palladium platinum cadmium selenide (Pd2PtCd2Se8) in C2/m by DFT (PBEsol) → formation energy per atom -0.30 eV per atom
cesium vanadium chloride (CsVCl3) in P63/mmc by DFT (PBEsol) → formation energy per atom -1.60 eV per atom
RuPtPdCu in F-43m by MACE-MPA-0 (machine-learned potential) → formation energy per atom 0.22 eV per atom
AuCuIn2 intermetallic in P-6m2 by DFT-LDA (remark: doubtful: it includes the strain energy of another functional's geometry) → formation energy per atom 0.04 eV per atom
Ca2YSbO6 in Fm-3m by HSE06 hybrid DFT → formation energy per atom -2.63 eV per atom
BeCd2SSe2 in Cm by DFT (PBEsol) → formation energy per atom -0.66 eV per atom
In3Y4Fe2 in P2/m by MS-B86bl → formation energy per atom -0.38 eV per atom
Cu6ZnGa intermetallic in P-6m2 by PET-OMAD-S (machine-learned potential) → formation energy per atom -0.11 eV per atom
yttrium ruthenium zinc germanide (Y3RuZn3Ge2) in P-62m by PET-MAD-S 1.6 (machine-learned potential) → formation energy per atom -0.68 eV per atom
magnesium cadmium tin selenide (Mg2CdSnSe4) in Pmm2 by GAM → formation energy per atom -0.46 eV per atom
hafnium gallium oxide (Hf4GaO8) in F-43m by MS1 → formation energy per atom -2.93 eV per atom
copper gold antimonide (CuAu2Sb) in Pmmm by r2SCAN-L → formation energy per atom 0.18 eV per atom